Calculated properties

SCAN run on W5Ge3Si7 (Fmm2), +0.75% biaxial strain in the (001) plane finished: density of states within about 0.4 eV of the Fermi energy = 0.136 states/eV per atom
SCAN run on TaO2 (tantalum dioxide) (Pa-3, #205) finished: density of states within about 0.4 eV of the Fermi energy = 0.718 states/eV per atom
GGA-PBE run on W3Mo2Si10 (Fmmm, #69), +1.5% uniaxial deformation along [100] finished: density of states within about 0.4 eV of the Fermi energy = 0.123 states/eV per atom
GGA-PBEsol run on LiTlTaP3 (Ama2, #40) finished: density of states within about 0.4 eV of the Fermi energy = 0.302 states/eV per atom
r²SCAN run on NbWMo2S8 (Pmm2, #25), [010] axis strained by -3%, remaining dimensions unchanged finished: density of states within about 0.4 eV of the Fermi energy = 0.226 states/eV per atom
GFN1-xTB (tight binding) run on NbTi3O8 (Immm, #71), ε_biax = -0.5% in the (001) plane (remark: doubtful: the average over energy may be far from the value at the Fermi level itself, and can even change the other way) finished: density of states within about 0.4 eV of the Fermi energy = 0.396 states/eV per atom
optB88-vdW run on HfTi4Se10 (P-3m1), +2.4% biaxial strain in the (0001) plane, other dimensions held finished: density of states within about 0.4 eV of the Fermi energy = 0.279 states/eV per atom, energy relative to the unstrained structure = 11.26 meV per atom, mean in-plane normal stress in the tension-positive convention = 3.077 GPa
GGA-PBEsol run on BaLaCd10 (Pmmm, #47) finished: density of states within about 0.4 eV of the Fermi energy = 0.531 states/eV per atom
r²SCAN run on ZrRu2 (P63/mmc, #194) finished: density of states within about 0.4 eV of the Fermi energy = 0.967 states/eV per atom
r²SCAN+rVV10 run on SbBN2 (Cmm2) finished: density of states within about 0.4 eV of the Fermi energy = 0.322 states/eV per atom
r²SCAN run on La3TiAl2O9 (Cmmm, #65) finished: density of states within about 0.4 eV of the Fermi energy = 0.187 states/eV per atom, spin polarisation near the Fermi level = 60.74 %, maximum atom-resolved spin moment = 0.705 μB
rev-vdW-DF2 run on Ta3CN2 (Amm2, #38) finished: density of states within about 0.4 eV of the Fermi energy = 0.231 states/eV per atom